| Crystal | Space group | System | Functional | Remark | Highest-frequency Γ mode without LO–TO splitting [cm⁻¹] |
|---|---|---|---|---|---|
| Co4FeNi3 | No. 25 | - | r²SCAN | without LO-TO splitting | 290 |
| AlCo2Ir2Ti2Zn | No. 115 | - | SevenNet-0 (machine-learned potential) | without LO-TO splitting | 301 |
| kotulskite (PdTe) | No. 194 | +0.75% shear strain between [1-100] and [0001] | r²SCAN | without LO-TO splitting | 166 |
| Au4Ta7Ti | No. 107 | - | PET-OMat-S (machine-learned potential) | without LO-TO splitting | 241 |